diamond cubic Si (Fd-3m, no. 227), hydrogen in an interstitial position paired with a substitutional tellurium impurity (H_i–Te_Si), charge +1, C3v symmetry, local vibrational mode: the highest of 2, mainly a stretch of Si-H | DFT-r2SCAN | kinetic energy distribution (KED) fraction for the H atom in the defect 0.97 | mode KE fraction on one Si (1.52 Å from defect H) 0.03 | angle between ⟨111⟩ and the displacement of the defect H atom 0 deg
intact O2 molecule in the interstitial space of amorphous In–Ga–Zn oxide (In/Ga/Zn = 1/4/1), at the edge of a void, where it stays an S = 1 O2 molecule at net charge 0, neither O attached to a metal, electron chemical potential at the CBM, O2 gas reservoir | HSE06 (relaxed in HSE06) (remark: a learned potential made the glass; not checked against measurements, and a related check on crystals missed; without dispersion; one site in one model) | E_form, charge state 0 1.36 eV | E_form, charge state -1 0.62 eV | E_form, charge state -2 -0.11 eV
clean CoSi2(111) surface with Si–Co–Si trilayer termination, Si atom (in H7NSi3; bonded to 3 H and N) of reacted trisilylamine (split into H7NSi3 (on Co and Si), H (on Co) and H (on Co and Si)), 0.91 nm⁻² coverage | PBEsol ΔSCF on r²SCAN+rVV10 geometries (remark: not checked against measurements; other products may be lower) | ΔBE(Si 2p3/2) vs. Si bonded to 3 H and N in SiH3(NSi2H6)(g) (adsorbate-free surface work function added) -0.91 eV
SiCl3OCH(CH2N(CH3)2)(CH3)* on NiSi2(111) (Si-terminated) | optB88-vdW//rev-vdW-DF2 (remark: the same calculation in rev-vdW-DF2 missed its lab check on binding energies) | Gibbs adsorption energy within the harmonic approximation at 200 °C and 10 Pa 0.24 eV | Gibbs adsorption energy within the harmonic approximation at 300 °C and 10 Pa 0.54 eV | Gibbs adsorption energy within the harmonic approximation at 400 °C and 10 Pa 0.84 eV
gas-phase reaction Ti(nPr)(NMe2)3 → TiH(NMe2)3 + propene | ωB97M(2)//PBE0-D3(BJ) (remark: not checked against measurements) | ΔH_rxn at 298 K 110.1 kJ/mol
antipolar o-HfO2 (Pbca) with 3.12% Ca cation substitution compensated by 1.56% vacancies on the O sublattice, εxx = εyy = 0% referred to the polar phase's (111) plane, this phase's own lowest-energy orientation, one SQS realization, Hf31CaO63 | r²SCAN+rVV10 (remark: not checked against measurements) | total energy relative to the ferroelectric orthorhombic (Pca2_1) film -16.8 meV per formula unit
CH2CHC(O)CHC* on Ru(0001) | rev-vdW-DF2 (remark: this method missed its lab check) | formation energy relative to CH4(g), H2O(g) and H2(g) 4.05 eV
gas-phase dissociative ionization e⁻ + TaCl4(OPh) → TaCl4⁺ + OPh + 2 e⁻ | r²SCAN-D4//ωB97X-D3(BJ) (remark: not checked against measurements) | thermodynamic threshold (T = 0 K) 10.30 eV
monoclinic (P21/c) ZrO2, clamped to the polar phase's (011) plane at 0% biaxial strain, in its own lowest orientation | r²SCAN+rVV10 (remark: not checked against measurements) | calculated band-gap energy 4.45 eV
low-density amorphous structure of InGaZnO4 at 5.24 grams per cubic centimetre, O atom (bonded to 1 In, 1 Ga and 2 Zn at 1.85 to 2.16 Å), sample 2, generated by quenching, no defect introduced | DFT-r2SCAN (remark: such values missed their lab check; a learned potential made the glass; the sign means little, as η is near 1) | ¹⁷O quadrupole coupling constant (C_Q) 2.66 MHz | quadrupolar asymmetry parameter ηQ 0.91
gaseous BH2(tBu)⁺, doublet, rearranged, cation of: (tert-butyl)borane | ωB97X-D3(BJ) | shortest B–H interatomic distance 1.184 Å | shortest B–C interatomic distance 1.770 Å
H at the Σ11 (113)[1-10] symmetric tilt grain boundary in fcc Cu, interstitial, 1.18 solute atoms per nm² | LAK + Landauer transport (remark: the same calculation in r2SCAN missed its lab check on pure metals' clean boundaries; may not be converged) | ΔRA relative to the clean boundary 0.0223 fΩ m² | resistance-area product 0.0893 fΩ m² | average electron reflection coefficient 9.17 % | Landauer–Büttiker conductance per unit area 1.028 ×10¹⁵ S/m²
post-reaction complex for the gas-phase ligand metathesis ReF6 + Al(CH3)3 → Re(CH3)F5 + Al(CH3)2F, in the doublet electronic state | ωB97X-D3(BJ) | Al–F distance (bond formed in the reaction) 1.84 Å | Al–F Mayer BO (bond made in the reaction) 0.55
an isolated pair of neutral Sr and Os atoms, lowest electronic state found, spin-unrestricted | scalar-relativistic r²SCAN | ⟨S²⟩ at 0.8 Å 0.00 | ⟨S²⟩ at 0.9 Å 0.00 | ⟨S²⟩ at 1 Å 0.00 | ⟨S²⟩ at 1.1 Å 0.00 | ⟨S²⟩ at 1.2 Å 0.00 | ⟨S²⟩ at 1.3 Å 0.00
the gas-phase dissociation SeH(tBu) → SeH + tBu | PBE0-D3(BJ)//ωB97X-D3(BJ) (remark: not checked against measurements) | bond dissociation energy (BDE) at 0 K 2.42 eV
α-quartz SiO2(0001) with a geminal silanol density of 9.7 nm⁻², etch step (*O)2SiF2 + H2O(g) + H2O(g) → (*O)SiF2(OH) + *OH + H2O(g) (H2O breaking the Si-O back bond, with a second H2O as the proton's relay), computational cell spanning 1.44 nm² in the surface plane | rev-vdW-DF2//r²SCAN+rVV10 (remark: not checked against measurements) | total adsorption energy of the two co-adsorbed reactants (negative for exothermic adsorption) -1.18 eV | reaction energy ΔEr (free reactants → free products) 0.06 eV | ΔE_rxn (separated reactants → separated products, best site found) -0.37 eV | reaction energy before product desorption (relative to isolated reactants) -0.52 eV